Computed values

Calculations on gaseous LuI2 (name: lutetium diiodide) with ωB97X-D3(BJ) yield a Lu-I distance (center to ligand) of 2.717 Å and a I-Lu-I angle of 142 degrees.